DFT results

tetragonal (P42/nmc) Hf0.75Zr0.25O2 with La on 6.25% of the cation sites and compensating vacancies on 1.56% of the O sites, stress-free, one quasi-random Hf23Zr7La2O63 cell | r²SCAN+rVV10 (remark: the tetragonal cell is distorted, and is tetragonal only on average) | mean Bader charge of Zr: 2.69 e